| Compound | Case | Method | Remark | Result |
|---|---|---|---|---|
| antipolar orthorhombic Pbca HfO2 with cation fractions of 3.12% magnesium and 6.25% tantalum | σ = 0, single SQS configuration, Hf29Ta2MgO64 | r2SCAN+rVV10 | not checked against measurements | shortest edge length of the pseudo-cubic unit cell 4.979 Å; intermediate pseudocubic lattice parameter 5.039 Å; longest edge of the pseudocubic cell 5.208 Å |
| amorphous mixed oxide of indium, gallium and zinc in the atomic proportions 5:1:3 | Zn atom (bonded to 4 O; 3.87 Å from the defect) at an O vacancy (charge +2; the missing O was bonded to 1 In, 1 Ga and 1 Zn; nearest metals Ga at 1.8 Å, Zn at 2.1 Å, In at 2.4 Å, Zn at 3.3 Å and In at 3.4 Å) | r2SCAN meta-GGA | such values missed their lab check; a learned potential made the glass | ⁶⁷Zn C_Q -18.2 MHz; asymmetry ηQ of the quadrupole coupling tensor 0.80 |
| cubic ZnSe | Ge incorporated on the Zn sublattice (Ge_Zn), M_tot = 1 μ_B at q = +1, M_tot = 0 μ_B at q = 0 | HISS | - | configuration coordinate displacement ΔQ for the +1/0 transition 3.04 amu^½ Å; max. atomic displacement, +1/0 0.15 Å |
| ferroelectric LiNbO3 | Sn incorporated on the Nb sublattice (Sn_Nb) | r2SCAN with HSE06 band edges | a further charge may be stable; this method missed its lab check | max. stable charge state q 2 e |